Computed values

Ru5Ta [P-62m, no. 189] | PBEsol | computed energy gap: 0.0 eV
CaMg5As4 [P-3m1] | HSE06 | computed energy gap: 1.7 eV
Al5PAsSb3 [Imm2, no. 44], external pressure of 1 GPa | HISS+SOC | computed energy gap: 1.5 eV
Rh2Co4AlGa5 [I4/mmm] | r2SCAN | computed energy gap: 0.0 eV
InCl3 (indium(III) chloride) [R-3, no. 148], external pressure of 3 GPa | r²SCANh | computed energy gap: 5.0 eV
Zn5MgS3Se3 [P3m1, no. 156] | HSE06 | computed energy gap: 2.6 eV
Co10NbTa [C2/m, no. 12] | LDA | computed energy gap: 0.0 eV
W2Ta [Fd-3m, no. 227] | HSE06 | computed energy gap: 0.0 eV
B3As2Sb [I-4m2, no. 119] | DD-RSH-CAM | computed energy gap: 1.4 eV
Ba2SeS [P4/mmm, no. 123] | revPBE0 | computed energy gap: 3.7 eV
W2MoS3Se3 [Cm] | HSE06+D3(BJ) | computed energy gap: 1.5 eV
AgScRb2Cl6 [Fm-3m, no. 225] | SCAN0 | computed energy gap: 6.0 eV